Simulation summary

Crystal  Symmetry  Case  Method  Remark  Result
orthorhombic Sn2BaO3  No. 52  neutral vacant barium site, 24-atom cell  HSE06 hybrid DFT  -  calculated width of the largest electronic gap close to E_F 1.441 eV; calculated gap between the highest occupied and lowest unoccupied levels 0.000 eV
MgCdZnSe3  Imm2  Ga substituting for Zn, 1 in 5  r2SCAN meta-GGA  -  calculated width of the largest electronic gap close to E_F 1.553 eV; calculated gap between the highest occupied and lowest unoccupied levels 0.000 eV
trigonal Cd6S2Se3Te  No. 157  -  HSE06 hybrid DFT  -  calculated width of the largest electronic gap close to E_F 1.817 eV; calculated gap between the highest occupied and lowest unoccupied levels 1.817 eV
orthorhombic AlGa7P6As2  No. 35  boron substituting for gallium (site 5 of 5), 7.14% B  M08-HX  -  calculated width of the largest electronic gap close to E_F 3.848 eV; calculated gap between the highest occupied and lowest unoccupied levels 3.848 eV
BeZn3S2Se2  Cmm2  -  PBEsol+D3(BJ)  -  calculated width of the largest electronic gap close to E_F 2.040 eV; calculated gap between the highest occupied and lowest unoccupied levels 2.040 eV
monoclinic Al3GaP3As  No. 8  boron substituting for gallium, 1 in 4  HSE06 hybrid DFT  -  calculated width of the largest electronic gap close to E_F 2.046 eV; calculated gap between the highest occupied and lowest unoccupied levels 2.046 eV
orthorhombic ordered Rb0.5Li0.5Cl  No. 63  neutral vacant lithium site, 48-atom cell  GW (G0W0@r2SCAN)  -  calculated width of the largest electronic gap close to E_F 4.290 eV; calculated gap between the highest occupied and lowest unoccupied levels 3.596 eV
Zr6S3Se8Cl  -  nanosheet, middle pair  HSE06 hybrid DFT  doubtful: the k-mesh, or the interpolation on it, may be too coarse  calculated width of the largest electronic gap close to E_F 1.030 eV